Calculated properties

crystal	functional	remark	result
amorphous Hf0.49Si0.3Nb0.16Ta0.05Ox	r2SCAN+rVV10	a learned potential made the glass	ρ 6.155 g cm⁻³; Young's modulus of elasticity 105 GPa; average cation CN 5.38; bond length averaged over all bonds 1.965 Å; formation energy per atom -3.27 eV per atom
amorphous Se0.55Ge0.3Te0.15	r²SCAN	a learned potential made the glass	total dielectric constant (electronic + ionic) 10.5
amorphous indium zinc oxide (In0.91Zn0.09O1.455)	r²SCAN	a learned potential made the glass	total dielectric constant (electronic + ionic) 15.7
amorphous silicon-carbon-nitrogen (46 at.% Si, 15 at.% C and 39 at.% N, 2.568 g/cc)	r2SCAN with HSE06's shift	a learned potential made the glass; this method failed a lab check: refractive index	index of refraction at 633 nm 2.248
amorphous B0.64P0.14Mg0.13Si0.09Ox	r²SCAN	a learned potential made the glass	total dielectric constant (electronic + ionic) 4.25
amorphous Fe0.74B0.12Co0.09Sc0.05	r²SCAN	a learned potential made the glass	ρ 7.206 g cm⁻³; average number of nearest neighbors per atom 12.4; bond length averaged over all bonds 2.544 Å; formation energy per atom 0.0335 eV per atom
amorphous Ge48Se52	r2SCAN with HSE06's shift	a learned potential made the glass	index of refraction at 1550 nm 3.400
amorphous Mg0.5Si0.36Y0.14Ox	HSE06	a learned potential made the glass	calculated bandgap energy with band tails included 5.35 eV
amorphous Te0.42As0.29Ge0.16Si0.13	r2SCAN with HSE06's shift	a learned potential made the glass	index of refraction at 1550 nm 3.811
amorphous In56Sn26Si18 oxide	r²SCAN	a learned potential made the glass	total dielectric constant (electronic + ionic) 13.2
amorphous B51Si27Al22 oxynitride with 34% N	r2SCAN with HSE06's shift	a learned potential made the glass	calculated band gap energy by the Tauc method 5.44 eV; index of refraction at 633 nm 1.692
amorphous C43Si31H26 at 2.373 g/cm³	r²SCAN	a learned potential made the glass	total dielectric constant (electronic + ionic) 8.38
amorphous Se0.47As0.3Te0.17Ge0.06	r²SCAN	a learned potential made the glass	total dielectric constant (electronic + ionic) 14.6
amorphous Ti59Ta36Hf5 oxide	r2SCAN+rVV10	a learned potential made the glass	ρ 5.980 g cm⁻³; Young's modulus of elasticity 121 GPa; average cation CN 5.79; bond length averaged over all bonds 1.967 Å; formation energy per atom -3.21 eV per atom
amorphous In0.74Ge0.13Sn0.13Ox	r²SCAN	a learned potential made the glass	total dielectric constant (electronic + ionic) 16.7
amorphous zirconium silicon strontium hafnium oxynitride (Zr0.54Si0.18Sr0.16Hf0.12O1.079N0.508)	r²SCAN	a learned potential made the glass	total dielectric constant (electronic + ionic) 20.4